We ran r²SCAN+rVV10 on the etch step (*Ge)2(*GeH)Ge(OH) + HF(g) + HF(g) → (*Ge)2GeF(OH) + *GeH2 + HF(g) (HF breaking the Ge-Ge dimer bond, with a second HF as the proton's relay) on Ge(100)-(2×1) saturated with coadsorbed OH and H (one of each per dimer, OH in a same-side arrangement along the row) (at the Ge that starts bonded to O at 1.80, Ge at 2.44, Ge at 2.45 and Ge at 2.51 Å, whose 2.51 Å bond breaks, 1.28 nm² cell) (remark: the relay never takes the proton) and found that its zero-point correction to the activation barrier (from the adsorbed state) is -0.08 eV and its zero-point correction to the transition-state energy (relative to the separated reactants) is 0.10 eV.

We ran r²SCAN+rVV10 on the reaction Cl* + H* → HCl(g) (recombinative desorption) at the two atoms of one dimer (Si-Cl and Si-H) on otherwise clean 2×1 Si$_{0.5}$Ge$_{0.5}$(001) (2.46 nm² cell) (remark: one random arrangement of the alloy; the saddle may be that of another motion) and found that its zero-point correction to the activation barrier is -0.06 eV.

We ran r²SCAN+rVV10 on the etch step (*O)3Si(OH) + HF(g) + NH3(g) → (*O)2SiF(OH) + *OH + NH3(g) (HF breaking the Si-O back bond, with NH3 as the proton's relay) on amorphous SiO2 with 1.4 free OH per nm² (at the Si that starts bonded to O at 1.62, O at 1.63, O at 1.65 and O at 1.66 Å, whose 1.66 Å bond breaks, 1.45 nm² cell) (remark: one patch of a glass that a learned potential made; one site of one small amorphous model; the saddle covers only a later part of the step; the saddle may be that of another motion; the surface is metastable, as it has a lower form) and found that its zero-point correction to the activation barrier (from the start of the path) is 0.01 eV and its zero-point correction to the transition-state energy (relative to the separated reactants) is 0.30 eV.

We ran r²SCAN+rVV10 on the reaction O-H* + Ta(NMe2)5 → O-Ta(NMe2)4* + HNMe2 (first ligand exchange) on hydroxylated β-Ga$_{2}$O$_{3}$ substrate, (010) face, OH site density 5.8 nm^-2 (terminal) and 5.8 nm^-2 (bridging) (1.37 nm² cell) and found that its zero-point correction to the activation barrier (from the adsorbed state) is -0.08 eV, its zero-point correction to the transition-state energy (relative to the separated reactants) is -0.08 eV and its zero-point correction to the adsorption energy before reaction is 0.00 eV.